DFT results

ilmenite cadmium metastannate / DFT-PBEsol (remark: without LO-TO splitting) / maximum zone-center phonon frequency (no LO-TO splitting): 596 cm^-1
trigonal F1 K2 O2 Rh1 [P-3m1] / DFT-r2SCAN / volume per atom: 13.9 Å³ per atom
tetragonal Cu1 Sb3 Ta2 [P-4m2], at the lattice parameters of CuZr2Sb3 / LAK / DOS near E_F (about ±0.2 eV): 0.603 states/eV per atom
rhombohedral Hg1 Li4 P2 [R-3m] / PET-OMAD-S (machine-learned potential) / bulk modulus B: 34 GPa